Computed values

compound & system & theory & remark & IR intensity per cell with the field normal to the surface [km/mol] \\
\hline
α-cristobalite SiO2(101) with 4.9 single silanols per nm² & band of the Sn-O stretch of OH bonded to Sn (the lower in wavenumber of 2 such; one mode per cell) at the reacting site before the step Sn-O-H* + HfCl4 → Sn-O-HfCl3* + HCl (earlier: SnCl4 binds at O-H and loses Cl as HCl, then H2O replaces the grafted group's Cl with OH, releasing HCl (three times)), 1.6 nm² cell & r²SCAN+rVV10 & not checked against measurements & 0.5 \\